r²SCAN gives La3GaOS5 (space group Pnma) an incompressibility of 76 GPa.
r2SCAN+rVV10 gives CaCu₂SiSe₄ (space group I4̄2m, No. 121) an incompressibility of 54 GPa.